Calculated properties

With PET-OMAD, anharmonic (SCPH), static frequency at 300 K (on a structure that the potential relaxed and DFT didn't), we obtain for cubic Cs6OTe2 [Fm-3m, no. 225] (temperature: 300) a static frequency of the lowest Γ-point optical phonon at room temperature from SCPH with a machine-learned potential of 21 1/cm.
With PET-MAD, anharmonic (SCPH), static frequency at 300 K, on a structure that the potential relaxed and DFT didn't, we obtain for cubic Rh3H8 [Pm-3m, no. 221] (temperature: 300) a static frequency of the lowest Γ-point optical phonon at room temperature from SCPH with a machine-learned potential of 123 1/cm.
With PET-OMAD, anharmonic (SCPH), static frequency at 300 K (on a structure that the potential relaxed and DFT didn't), we obtain for KMgI3 [P63/mmc] (temperature: 300) a static frequency of the lowest Γ-point optical phonon at room temperature from SCPH with a machine-learned potential of -14 1/cm.
Calculations on GeSi [P63mc] (temperature: 300) with PET-OMAD, anharmonic (SCPH), static frequency at 300 K, on a structure that the potential relaxed and DFT didn't yield a static frequency of the lowest Γ-point optical phonon at room temperature from SCPH with a machine-learned potential of 61 1/cm.